DFT results

* rearranged fluorine-terminated β-Ga<sub>2</sub>O<sub>3</sub>(010) slab (terminal and bridging F) after HF adsorption at 5.8 molecules nm⁻², reaction HF(g) → HF(surface, split or whole), cell area 1.37 nm²: r2SCAN+rVV10 (remark: not checked against measurements; a rebuilt layer, which a real surface needn't reach) mean reaction energy (from zero up to this coverage) -1.13 eV, mean reaction energy (from 4.4 per nm² up to this coverage) -1.03 eV
* wz-ZnO with a cation-site Mg concentration of 66.7%, fully relaxed, single Mg<sub>32</sub>Zn<sub>16</sub>O<sub>48</sub> SQS: HSE06 (remark: not checked against measurements) electromechanical coupling kt² 17.5 %
* zinc-blende BP [F-43m], interstitial Mo: r2SCAN (remark: the spin is unsure; a lower state may be missing) unpaired electrons (charge +2) 0.0, unpaired electrons (charge +1) 1, unpaired electrons (charge 0) 0.0, local moment on the Mo atom (charge +1, in its PAW sphere) 0.34 μB
* gaseous WO2I2, name: diiododioxotungsten: binary-encounter-Bethe (BEB) theory on Hartree-Fock orbitals with an ωB97M-V threshold (remark: not checked against measurements; Hartree-Fock's electronic state may differ from DFT's) total electron-impact ionization cross section at 12 eV 0.558 Å², total electron-impact ionization cross section at 15 eV 2.57 Å², total electron-impact ionization cross section at 20 eV 6.29 Å², total electron-impact ionization cross section at 30 eV 11.0 Å², total electron-impact ionization cross section at 50 eV 14.5 Å², total electron-impact ionization cross section at 70 eV 15.1 Å²
* monoclinic ZrO<sub>2</sub> [P2<sub>1</sub>/c], Zr vacancy, net magnetization 0 μB (q = 0), 1 μB (q = -1): DD-r2SCAN (remark: a lower electronic state was found; such values missed their lab check) relaxation energy (charge 0, from the geometry of charge -1) 2.46 eV
* WS<sub>2</sub>, recoil event initiated on the sulfur sublattice, 2H polytype, bonded to 3 W, 150-atom cell at 0 K, at r2SCAN+rVV10's lattice, kicked about 3° off the line of one of its bonds, towards that neighbour, 3° from pointing at a bonded neighbour, 47° from the c axis, on a line that passes 0.1 Å from the W atom 2.4 Å ahead, one trajectory after a recoil of 17.2 eV: r2SCAN molecular dynamics distance of the struck atom from its site (at 39.31 fs) 0.91 Å, distance of the struck atom from its site (at 58.34 fs) 1.90 Å, distance of the struck atom from its site (at 87.39 fs) 2.75 Å, distance of the struck atom from its site (at 135.16 fs) 3.31 Å, distance of the struck atom from its site (at 201.01 fs) 4.70 Å, distance of the struck atom from its site (at 296.56 fs) 4.83 Å
* O vacancy with added F near the interface of SiO2 on the polar faces of 4H-SiC, 0.9 Å into a-SiO<sub>2</sub> from interface 1 (a-SiO<sub>2</sub> on Si-face (0001) 4H-SiC): HSE06 (remark: one site in one model; not checked against measurements) passivation reaction energy (negative if exothermic) exchanging atoms with F2 molecules (Fermi level at mid-gap of 4H-SiC) -4.35 eV, passivation reaction energy (negative if exothermic) from HF, releasing 1/2 H2 (Fermi level at mid-gap of 4H-SiC) -1.45 eV
* polar orthorhombic (Pca21) ZrO2 with V on 12.5% of the cation sites and compensating vacancies on 3.12% of the cation sites, stress-free, one quasi-random Zr27V4O64 cell, single domain, axis 1 the long one and 3 along the polarization as counted from fluorite: PBEsol (remark: not checked against measurements) piezoelectric constant e33 -1.42 C/m², piezoelectric constant e31 -1.51 C/m², piezoelectric constant e32 -1.70 C/m², piezoelectric constant e15 -0.23 C/m², piezoelectric constant e24 0.89 C/m²